DFT results

## trigonal TiTa₂S₂Se₄ (P3m1)
PBEsol+DMFT results
largest lasting moment of a d shell in the paramagnet: 0.050 μB
largest instantaneous moment of a d shell: 1.442 μB
mass enhancement of the quasiparticles: 1.002